Task: estimate the CHGNet 0.3.0 (machine-learned potential) result for the Ge₂Ni₂Tb(1 0 0) surface (I4/mmm) (8.0 Å thick film).
Answer: surface energy γ 0.89 J m⁻²

Q: What does SevenNet-0 (machine-learned potential) give for neutral O at an interstitial site in Hg₂Se₂Te₃Zn₃ (Cm) (vs. pure elements, 30 atoms/cell)?
A: The formation enthalpy is -0.31 eV.

Q: What does PET-MAD-S 1.6 (machine-learned potential) give for a substitutional Sc impurity at the Hf site in AsHfPTi (P6̄m2) (1 of 8 replaced)?
A: The substitution energy E_sub is -0.52 eV.

Q: What does DFT-PBEsol give for a film, in (001) orientation, of Cu₄MgP₂ (thickness: approx. 9 Å, indexing: ordered cell, substitution: Hg for outermost Mg)?
A: The mean nearest-neighbour (NN) spacing is 2.297 Å, the thickness excluding van der Waals radii is 8.428 Å and the shortest interatomic distance between a substituted site and the remainder of the film is 2.481 Å.

Q: What does TM give for a (100) film of Pt4In (about 9 Å thick ({310} on the underlying cubic axes), with Ni for the outermost Pt)?
A: The mean density of states in a window of roughly ±0.2 eV centred on EF is 0.779 states/eV per atom, the electron spin polarization in an energy window around EF is -21.36 % and the largest on-site spin moment is 0.910 μB.

Task: estimate the PET-MAD-S 1.6 (machine-learned potential) result for a substitutional K impurity at the La site in Cu₂LaSb₂Sr (P3̄m1) (1 of 4 replaced).
Answer: substitution energy E_sub 1.45 eV

Q: What does HSEsol give for a sheet of LaHBr2 (P63/mmc) (3 layers)?
A: The theoretical band gap Eg is 4.93 eV.

Task: estimate the HISS result for the Cl₆LaNa₃(112̄0) surface (R3̄) (10.5 Å thick film).
Answer: theoretical smallest valence-to-conduction band gap at the same k-point 6.361 eV

Task: estimate the DFT-PBEsol result for the Cu₂Si₂Y(1 0 0) surface (I4/mmm) (7.9 Å thick film).
Answer: mean density of states in a window of roughly ±0.2 eV centred on EF 0.444 states/eV per atom

Task: estimate the sX-LDA result for a neutral O vacancy (site 4 of 8) in Mg₅O₈Zn₃ (Pm) (32-atom simulation cell).
Answer: theoretical widest gap in the density of states around EF 2.277 eV and theoretical energy of the lowest unoccupied state relative to the highest occupied state 2.277 eV

Task: estimate the DFT-PBEsol result for BiLaNi (F4̄3m).
Answer: average volume per atom 24.3 Å³ per atom

Task: estimate the DFT-r2SCAN result for a substitutional Cr impurity at the Nb site (site 1 of 3) in Al₂C₂MoNb₃ (P3m1) (1 of 12 replaced).
Answer: cell parameter a 3.080 Å, c 13.65 Å, mean dopant–neighbour distance over the 3 closest atoms 2.027 Å and atomic volume change ΔΩ/Ω0 -1.456 %

Task: estimate the DFT-PBEsol result for Si substituting for P (10-fold site) in Cs3RbCu2P2 (Pm) (1 in 8).
Answer: net spin magnetization integrated over the cell 1 μB and largest on-site spin moment 0.164 μB

Q: What does HISS give for AuCaGaIn (C2/m)?
A: The theoretical band gap Eg is 0.00 eV.

Q: What does MACE-MPA-0 (machine-learned potential) give for the BaLaTe₂(112̄0) surface (R3̄m) (7.0 Å thick film)?
A: The surface energy γ is 0.56 J m⁻².

Task: estimate the PET-OMat-S (machine-learned potential) result for a substitutional Fe impurity at the Ti site in NiAs-type SeTi (1 of 18 replaced).
Answer: substitution energy E_sub 1.97 eV